Computed values

Formula & Space group & Case & Theory & Result \\
\hline
Cd4MgS5 & I-4m2 & - & HSE06 hybrid DFT & calculated lowest direct band-gap energy E_dir 2.435 eV \\
Ru₂CuPtO₈ & Immm, orthorhombic & -1.5% biaxial strain in the (100) plane, other dimensions held & r2SCAN meta-GGA & lowest optical phonon frequency at Γ (imaginary shown as negative) -56.51 cm-1 \\